First-principles data

According to r2SCAN, Zn6Y5Ca (Cmmm) has an Y 4d orbital occupancy per atom of 2.6, a normalized first moment of the occupied Y 4d projected density of states about E_F of -1.71 eV, a Zn 3d orbital occupancy per atom of 9.9 and a normalized first moment of the occupied Zn 3d projected density of states about E_F of -7.19 eV.
At the r2SCAN level, Co4YAs2 (P42/mnm) shows an Y 4d orbital occupancy per atom of 2.4, a Co 3d orbital occupancy per atom of 7.8, a normalized first moment of the occupied Co 3d projected density of states about E_F of -2.23 eV, an As 4s orbital occupancy per atom of 1.5, a normalized first moment of the occupied As 4s projected density of states about E_F of -12.30 eV and an As 4p orbital occupancy per atom of 3.9.